DFT results

* gaseous BrNO, name: nitrosyl bromide: binary-encounter-Bethe (BEB) theory on Hartree-Fock orbitals with an ωB97M-V threshold (remark: not checked against measurements) electron-impact ionization rate coefficient (Maxwellian electrons, kT = 2 eV) 2e-16 m³/s, electron-impact ionization rate coefficient (Maxwellian electrons, kT = 3 eV) 1.6e-15 m³/s, electron-impact ionization rate coefficient (Maxwellian electrons, kT = 5 eV) 1e-14 m³/s, electron-impact ionization rate coefficient (Maxwellian electrons, kT = 10 eV) 4.9e-14 m³/s
* CaF2(111), reaction Ca* + F* + CH3COOH(g) → Ca(CH3COO)* + HF(g) at a top Ca atom (originally bonded to 7 F), 1.52 nm² cell: r2SCAN+rVV10 (remark: not checked against measurements) reaction energy of the ligand's uptake 0.14 eV
* reaction Ir(cyclo[CCH2CH2CHCHCH2CH2CH])* → Ir* + cyclo[CCH2CH2CHCHCH2CH2CH]* on Ir(111) precovered with 3.9 C per nm², 1.03 nm² cell: r2SCAN+rVV10//rev-vdW-DF2 (remark: the same calculation in rev-vdW-DF2 missed its lab check on clean surfaces' barriers; the layer rearranges into a higher form than its reference, and a lower one may exist; the search may have missed a lower arrangement of the layer; a lower path may have been missed; DFT didn't follow the whole path) activation barrier from the adsorbed reactant 2.36 eV, reverse activation barrier from the separately adsorbed products 0.77 eV
* F on O's site in amorphous In-Ga-Zn oxide (In:Ga:Zn = 1:4:1), at an O site originally bonded to Ga at 1.80 Å, Ga at 1.81 Å, Ga at 2.03 Å: HSE06 hybrid DFT (remark: a learned potential made the glass; not checked against measurements; one site in one model; the ion has left its site, so it's more like an interstitial near a neutral vacancy) transition level below conduction band (+1/-1) -0.43 eV
* monoclinic hafnium dioxide (P21/c), mercury substitutional on hafnium, net spin 1 μB at charge +1 and 0 μB at charge 0: r2SCAN meta-GGA (remark: such values missed their lab check) emission width at 0 K (electron capture at charge +1) 0.44 eV
* 2H-tungsten disulphide, zinc interstitial defect: r2SCAN+rVV10 distance from the Zn atom to its nearest neighbour, S (charge 0) 2.46 Å
* CsCl-type RuAl(110) / about 10 Å of melt-quenched W2C / CsCl-type RuAl(110) junction, mean of 3 small samples, listed from the bottom up, close-packed rows parallel: r2SCAN + Landauer transport (remark: this method missed its lab check on sharp joins of pure metals; a learned potential made the glass; it has moments that may be an artifact) specific resistance 3.74 fΩ m²
* SiH3Cl/NiSi(010), clean surface, Pnma setting (b shortest), coverage 0.89 per nm², intact: r2SCAN+rVV10 (remark: partly dissociated, with a bond stretched by over 18%; the thin slab distorts; the surface is metastable, as it has a lower form; at best metastable, as a reacted form is lower in r2SCAN+rVV10) shortest bond from adsorbate Si to surface Si 2.34 Å, shortest bond from adsorbate Cl to surface Ni 2.31 Å, shortest bond from adsorbate H to surface Ni 1.80 Å, shortest bond from adsorbate H to surface Si 1.68 Å, largest change in Si-Cl bond length on adsorption 0.424 Å, largest change in Si-H bond length on adsorption 0.175 Å
* α-quartz SiO2 (P3221), F on O's site next to a vacancy of O, charge 0, C1 symmetry, local vibrational mode: the only one, mainly a stretch of Si-F, in a phonon gap: PBEsol at r2SCAN's lattice (remark: its lab check passed, but had no case like this; may lie within the host's longitudinal optical band) harmonic wavenumber 895 cm-1
* Si vacancy near the interface of SiO2 on 4H-SiC(11-20), 6.8 Å into the 4H-SiC from interface 2, at a site bonded to 4 C: HSE06 hybrid DFT (remark: one site in one model; the defect moves or rebonds away from this site; this method missed its lab check) transition level above valence band of amorphous SiO2 (+1/0) 4.16 eV, transition level below conduction band of amorphous SiO2 (+1/0) 3.31 eV, transition level above valence band of 4H-SiC (0/-1) 2.10 eV, transition level below conduction band of 4H-SiC (0/-1) 1.04 eV, transition level above valence band of amorphous SiO2 (0/-1) 4.23 eV, transition level below conduction band of amorphous SiO2 (0/-1) 3.24 eV
* amorphous InGaZnO4, Zn atom (bonded to 4 O; to 5 O without the defect; 3.72 Å from the defect) at an O vacancy (charge +2; the missing O was bonded to 2 In, 1 Ga and 1 Zn; nearest metals Ga at 2.1 Å, In at 2.4 Å, Zn at 2.6 Å, In at 2.8 Å and Zn at 3.2 Å): r2SCAN meta-GGA (remark: not checked against measurements; a learned potential made the glass; includes a lasting rearrangement of the glass; without the cell's charged background, about 0.2 eV higher per unit of positive charge; with the core hole its sign may differ) initial-state Zn 1s binding-energy shift (relative to its element's mean in the defect-free film) -0.03 eV, initial-state Zn 1s binding-energy shift (relative to the same atom without the defect) 0.14 eV
* single Ti atom on free-standing graphene with a six-atom vacancy (one ring removed) whose 6 edge atoms are each terminated by one F: RPBE on r2SCAN+rVV10 geometries (remark: not checked against measurements; a trap on the path costs more to leave) barrier to pass through the sheet from where it lands 0.44 eV
* reaction 1/2 [Al(N(CH3)2)3]2(g) + RuO4(g) + 11/2 H2(g) → RuAl(s) + 3 HN(CH3)2(g) + 4 H2O(g): optB88-vdW//rev-vdW-DF2 (remark: this method missed its lab check, putting depositions too far uphill) electronic reaction energy -5.36 eV, reaction free energy with each gas at 1 bar (200 °C) -5.27 eV, reaction free energy with each gas at 1 bar (300 °C) -5.45 eV, reaction free energy with each gas at 1 bar (400 °C) -5.60 eV
* an isolated pair of neutral H and Sc atoms, lowest electronic state found, relative to the separate atoms: scalar-relativistic ωB97M-V (remark: not checked against measurements) interaction energy (0.05 Å apart) 4310.1 eV, interaction energy (0.07 Å apart) 2755.2 eV, interaction energy (0.1 Å apart) 1647.1 eV, interaction energy (0.125 Å apart) 1168.1 eV, interaction energy (0.15 Å apart) 872.9 eV, interaction energy (0.2 Å apart) 540.6 eV
* gas-phase reaction Hf(N(CH3)2)3Cp + cyclo[NHSiH2NHSiH2] → Hf(cyclo[NSiH2NHSiH2])(N(CH3)2)3 + CpH, second reactant: a molecular model of a silazane ring of two Si; surface modeled: silicon nitride: r2SCAN-D4//ωB97X-D3(BJ) (remark: not checked against measurements; a structure keeps a stray imaginary mode) reaction enthalpy at 298 K 44.7 kJ/mol
* (0001) surface of osmium: r2SCAN+rVV10 work function 5.48 eV